Computed values

formula  case  functional  remark  valence-band maximum (VBM) of the upper half-slab on the absolute vacuum scale [eV]  CBM of the slab's upper half vs. vacuum [eV]
pristine 4H-SiC(112̄0) slab after HF adsorption at 14.9 per nm²  1.07 nm² cell  HSE06//r²SCAN+rVV10  a rebuilt layer, which a real surface needn't reach; r2SCAN+rVV10 missed its lab check on level shifts  -7.42  -3.32